{"formula": "cubic aluminum monophosphide", "case": "molybdenum interstitial (Mo_i)", "xc": "DD-RSH-CAM", "remark": "a lower state may be missing; this method missed its lab check", "lowest stable charge [e]": 0.00}
{"formula": "cuprite Cu2O", "case": "substitutional boron impurity at the copper site", "xc": "HSE06", "remark": "a further charge may be stable", "lowest stable charge [e]": 0.00}
{"formula": "α-aluminium trifluoride", "sg": "R-3c", "case": "copper interstitial (Cu_i)", "xc": "DD-RSH-CAM", "remark": "a lower state may be missing; a further charge may be stable; this method missed its lab check", "lowest stable charge [e]": -1}
{"formula": "cubic boron monoarsenide", "sg": "F-43m", "case": "tungsten interstitial (W_i)", "xc": "HSE06", "remark": "a lower state may be missing; this method missed its lab check", "lowest stable charge [e]": 0.00}
{"formula": "alpha-quartz germanium(IV) oxide", "sg": "P3121", "case": "zirconium atom occupying a germanium lattice site (Zr_Ge)", "xc": "HSE06", "lowest stable charge [e]": 0.00}
{"formula": "B-ditantalum pentoxide", "case": "zinc atom occupying a tantalum lattice site (Zn_Ta)", "xc": "HSE06", "lowest stable charge [e]": -3}
{"formula": "ordered Sc0.125Al0.875N", "sg": "Cm", "case": "silicon atom occupying a nitrogen lattice site (Si_N), an ordered alloy, on the 2a site with 4 Al neighbours at a mean 1.94 Å", "xc": "DD-RSH-CAM", "remark": "this method missed its lab check", "lowest stable charge [e]": -1}
{"formula": "boron nitride (BN)", "sg": "F-43m", "case": "iron atom occupying a boron lattice site (Fe_B)", "xc": "r2SCAN with HSE06 band edges", "remark": "a charge may not be stable; this method missed its lab check", "lowest stable charge [e]": -2}